First-principles data

## W2MoO9 [Cmmm]
DFT-r2SCAN results
remark: doubtful: it includes the strain energy of another functional's geometry
formation energy per atom: -2.18 eV/atom

## LuVS4 [I41/amd, #141]
rSCAN results
remark: doubtful: it includes the strain energy of another functional's geometry
formation energy per atom: -1.36 eV/atom

## MgMnV4O8 [Imm2, #44]
PBE+U results
formation energy per atom: -2.53 eV/atom

## tetragonal Mo5Si3
DFT (LDA) results
formation energy per atom: -0.45 eV/atom
experimental value: formation enthalpy -74.1 kcal/mol (298 K)

## AsSbSe3 [Pnma]
PBE+D3(BJ) results
formation energy per atom: -0.18 eV/atom

## Sc2GaAl3N6 [Cm, #8]
MACE-MPA-0 (machine-learned potential) results
formation energy per atom: -1.28 eV/atom

## VNb2TaO8 [Pm, #6]
DFT-PBEsol results
formation energy per atom: -2.65 eV/atom

## Ti2PdAg [Pmm2, #25]
MACE-MPA-0 (machine-learned potential) results
formation energy per atom: -0.21 eV/atom

## Rb4NiBi2 [C2221, #20]
DFT-PBE results
formation energy per atom: -0.15 eV/atom

## SrSn3O4 [Cm, #8]
DFT (LDA) results
remark: doubtful: it includes the strain energy of another functional's geometry
formation energy per atom: -1.82 eV/atom

## YAlSe3 [P63/mmc]
SevenNet-l3i5 (machine-learned potential) results
formation energy per atom: -1.25 eV/atom

## HfSiGeO6 [P2, #3]
DFT-PBE results
remark: doubtful
formation energy per atom: -2.57 eV/atom